{"formula": "CaSb2SnO6", "sg": "R3", "case": "+2.25% shear strain between [1-100] and [0001]", "xc": "DFT (PBEsol)", "static dielectric constant ε0": 10.4}